Computed values

crystal	space group	case	functional	remark	result	measured
ZrIn2Ga	P4/mmm	-	r2SCAN+SOC	-	density of states within about 0.4 eV of the Fermi energy 0.407 states/eV per atom	-
Ti3GaN	P4/mbm	(100) surface, 14.1 Å film	GGA-PBEsol	-	electron work function 2.77 eV	-
Heusler LiIrGa2	-	neutral Ga on the Ir site (GaIr), supercell size: 32 atoms	r²SCAN	-	average nearest-neighbor outward relaxation at the defect site 0.077 Å; maximum host-atom displacement 0.077 Å	-
MoRhP	Pnma	(010) facet, 5.8 Å thick film	SevenNet-0 (machine-learned potential)	-	surface energy σ 1.22 J/m²	-
LiMgFeO3	C2	neutral Mg vacancy (VMg), supercell size: 36 atoms	GW (G₀W₀@r2SCAN)	-	theoretical largest gap near EF 1.518 eV; theoretical energy gap between occupied and unoccupied states 1.518 eV	-
Zr6PdTe2	P31m	neutral Zr vacancy (VZr) (12-fold site), 27 atoms per supercell, pure elements as reference	r2SCAN+SOC	doubtful: it includes the strain energy of another functional's geometry	formation energy E_f 2.11 eV	-
Mg3Pt12Ge	P4/mmm	neutral Ge on the Pt site (GePt) (site 2 of 5), supercell size: 32 atoms	optPBE-vdW	-	density of states within about 0.4 eV of the Fermi energy 0.651 states/eV per atom	-
InAl4Sb5	I-4	(100) surface, 14.8 Å film	HSE	-	theoretical bandgap energy 0.68 eV	-
1T-NbSe2	-	-	r2SCAN+rVV10	-	unit-cell edge length a 3.488 Å; unit-cell parameter c 6.271 Å	a = 3.53, c = 6.29 Å (CdI2 type, listed with 1050 C)
Ca3ZrPd4	P4/mmm	(110) facet, 7.2 Å thick film	GGA-PBEsol	-	surface energy σ 0.97 J/m²	-
La6Ge2Te3S	P-1	-	GGA-PBEsol	-	density of states within about 0.4 eV of the Fermi energy 0.397 states/eV per atom	-
zircon-type HfSiO4	-	Ag atom occupying a Hf lattice site (AgHf), 1-in-6 replacement	r²SCAN	doubtful: the moment doesn't fit the electron count, so bands are partly filled on this k-mesh	net spin magnetisation per cell 1.22 Bohr magnetons; largest local spin magnetic moment μ_spin 0.161 Bohr magnetons	-